mBJ run on LaTaO4 (P-4m2) finished: CBM effective mass = 1.04 m_0
PBEsol run on wolframite InNbO4, +1.5% uniaxial strain along [010], other dimensions held finished: CBM effective mass = 1.09 m_0
PBEsol run on InGaAl3P5 (R3m), +2.4% biaxial strain in the (0001) plane finished: CBM effective mass = 0.16 m_0
r2SCAN+D3(BJ)+SOC run on CAtN (R3m) finished: CBM effective mass = 0.88 m_0
HSEsol run on AuAlGeSe4 (I-4) finished: CBM effective mass = 0.16 m_0
revTPSS run on Na2ZnSnSe4 (I-42m) (remark: doubtful) finished: CBM effective mass = 0.42 m_0
MS-B86bl run on C5H12O4 (I-4), at 8 GPa finished: CBM effective mass = 0.79 m_0
PBEsol run on Pb2AlNbO6 (Fm-3m) finished: CBM effective mass = 0.56 m_0
HSE12 run on PNO2Br6 (C2/m) (remark: doubtful) finished: CBM effective mass = 6.38 m_0
mBEEF run on CdAl4SbAs3Se (Pm) finished: CBM effective mass = 0.14 m_0
r2SCAN run on RbY2TlSe4 (P-6m2) finished: CBM effective mass = 0.72 m_0
AK13 run on Cd2HgS2Te (I-4m2) finished: CBM effective mass = 0.19 m_0